Simulation summary

With r2SCAN, we obtain for a (001)-oriented surface of PtMoTi<sub>3</sub> (Cmcm, No. 63) (d<sub>slab</sub> = 4.4 Å) a vacuum work function of 4.31 eV. With HSE06, we obtain for Lu incorporated on the Nb sublattice (7-fold site) in Nb<sub>5</sub>Te<sub>4</sub> (I4/m, No. 87) (1-in-15 replacement) (remark: doubtful: the cells may differ in a second way, such as a distortion that only some of them made, so their differences needn't come from the stated change) a density of states within about 0.4 eV of the Fermi energy of 0.273 states/eV per atom.